Computed values

## Li3AcBi2 (space group P-3m1)
r2SCAN meta-GGA results
formation energy per atom: -0.9 eV/atom

## MgAl2SiAs4 (space group I-42m)
r²SCAN+rVV10 results
formation energy per atom: -0.5 eV/atom

## Rb2LiAlH6 (space group R-3m)
r²SCAN+rVV10 results
formation energy per atom: -0.4 eV/atom

## GaZrS3 (space group P-3m1)
r²SCAN+rVV10 results
formation energy per atom: -1.4 eV/atom

## BiBr3 (space group Immm)
r²SCAN+D4 results
formation energy per atom: -0.8 eV/atom
measured: BiBr3 (P21/c): formation enthalpy -276.1 kJ/mol (298 K)

## monoclinic TlInS2
r²SCAN+rVV10 results
formation energy per atom: -0.7 eV/atom

## KAlSn (space group P4/nmm)
r2SCAN meta-GGA results
formation energy per atom: -0.2 eV/atom

## ZnAlSbSe (space group Cc)
HSE06 hybrid DFT results
formation energy per atom: -0.5 eV/atom